Crystal  Space group  System  Theory  Remark  Result
Al3Cu3Ir2  P3m1, #156  -  r2SCAN+SOC  doubtful: it includes the strain energy of another functional's geometry  formation enthalpy -0.39 eV per atom
(110)-oriented KCsSiH6 surface  F-43m, #216  8.6 Å slab  hybrid DFT (HSE06)  -  E_surf 0.16 J/m^2
Y6P3TeSe2  P-1, #2  -  hybrid DFT (HSE06)  -  DOS within ~0.4 eV of EF 0.279 states/eV per atom
Ga2RaBr6  R3, #146  ultrathin sheet, 4L  r2SCAN+D3(BJ)+SOC  -  calculated minimum direct energy gap 3.522 eV
(100)-oriented Pd2Pt4Nb surface  C2/m, #12  8.7 Å slab  HSE12  doubtful: it includes the strain energy of another functional's geometry  E_surf 1.98 J/m^2
alpha-MoNiO4  -  Ta substitutional on Mo (Ta_Mo) (site 1 of 2), site fraction 1/4  SCAN+rVV10  -  total magnetic moment per cell 7 μ_B; largest atomic spin magnetic moment 1.640 μ_B
SnZrPb2O6  R3, #146  -  mBJ  -  average electron effective mass 0.41 m0
Zn4Pt2Rh  I4/mmm, #139  neutral native Pt interstitial (Pt_i), calculated in a cell of 28 atoms  DFT (r2SCAN)  -  DOS within ~0.4 eV of EF 0.257 states/eV per atom
ordered CdS0.5Se0.5  Pm, #6  In substitutional on Cd (In_Cd) (site 1 of 6), site fraction 1/12  TM  doubtful: it includes the strain energy of another functional's geometry  energy of substitution 0.73 eV
(100)-oriented Pd6MnMg surface  I4mm, #107  3.9 Å slab  hybrid DFT (HSE06)  -  net spin moment 0.59 μB per atom
Al4AuPt3Y2  P-4m2, #115  -  DFT (PBEsol)  -  DOS within ~0.4 eV of EF 0.593 states/eV per atom
ordered ScSe0.25S0.75  Cmmm, #65  Br substitutional on S (Br_S) (site 1 of 2), site fraction 1/12  DFT (PBEsol)  -  DOS within ~0.4 eV of EF 0.538 states/eV per atom
AuPd14Sc  P4/mmm, #123  -  hybrid DFT (HSE06)  -  DOS within ~0.4 eV of EF 0.913 states/eV per atom
GaIn2P2As  P-3m1, #164  Se substitutional on As (Se_As), site fraction 1/4  BEEF-vdW  -  DOS within ~0.4 eV of EF 0.463 states/eV per atom
BeMgSi2P4  I-4, #82  -  optB86b-vdW  -  calculated energy band gap 1.31 eV
(001)-oriented V3SiC surface  Pnma, #62  22.2 Å slab  DFT (r2SCAN)  -  DOS within ~0.2 eV of EF 0.630 states/eV per atom